DFT results

With r²SCAN+rVV10, we obtain for Mg2Al2Te2S3 (space group P-3m1, no. 164) a mass density of 3.49 g cm⁻³, a ΔE vs. competing phases of 34 meV atom⁻¹ and an E_coh of 3.98 eV per atom.
Calculations on Mn3Ga2Al2 (space group Cmmm, no. 65) with r2SCAN yield a mass density of 5.90 g cm⁻³, a ΔE vs. competing phases of 26 meV atom⁻¹, an E_coh of 3.46 eV per atom and a density of states at the Fermi level of 0.36 per eV per atom.
Calculations on AlAsO4 (space group I41md) with r2SCAN yield a mass density of 5.12 g cm⁻³, a ΔE vs. competing phases of 22 meV atom⁻¹ and an E_coh of 5.12 eV per atom. Measurements on AlAsO4 (alarsite, P3121) find a density of 3.32 g/cm³.
With r2SCAN, we obtain for NaCuHfSe3 (space group Pnma, no. 62) a mass density of 6.39 g cm⁻³, a ΔE vs. competing phases of 16 meV atom⁻¹ and an E_coh of 4.39 eV per atom.
Calculations on TiV3O9 (space group Cc, no. 9) with r²SCAN+U yield a mass density of 2.85 g cm⁻³ and a ΔE vs. competing phases of 45 meV atom⁻¹.
Calculations on AuNbS2 (space group P-6m2) with r2SCAN yield a mass density of 7.82 g cm⁻³, a ΔE vs. competing phases of -34 meV atom⁻¹ and a density of states at the Fermi level of 0.06 per eV per atom.
With r2SCAN, we obtain for LiBeAs (space group P4/nmm, no. 129) a mass density of 3.48 g cm⁻³, a ΔE vs. competing phases of -115 meV atom⁻¹ and an E_coh of 3.33 eV per atom. In experiments on it, the density is 3.41 g/cm³ (ZrSiS type, single crystal).
With r2SCAN, we obtain for MgNi2Si2 (space group Cmcm, no. 63) a mass density of 4.71 g cm⁻³, a ΔE vs. competing phases of 46 meV atom⁻¹, an E_coh of 4.47 eV per atom and a density of states at the Fermi level of 0.33 per eV per atom.
With r2SCAN, we obtain for MgSc2O4 (space group Fd-3m, no. 227) a mass density of 3.54 g cm⁻³, a ΔE vs. competing phases of 45 meV atom⁻¹ and an E_coh of 6.58 eV per atom.
With r2SCAN, we obtain for ZnGa2GeN4 (space group I-42m, no. 121) a mass density of 6.10 g cm⁻³, a ΔE vs. competing phases of 6 meV atom⁻¹ and an E_coh of 4.26 eV per atom.
Calculations on Y2CuGe4 (space group Amm2, no. 38) with r2SCAN yield a mass density of 6.42 g cm⁻³, a ΔE vs. competing phases of 22 meV atom⁻¹ and a density of states at the Fermi level of 0.27 per eV per atom.
With r²SCAN+rVV10, we obtain for Ba2Se3 (space group C2/m) a mass density of 5.05 g cm⁻³, a ΔE vs. competing phases of 70 meV atom⁻¹ and an E_coh of 4.39 eV per atom.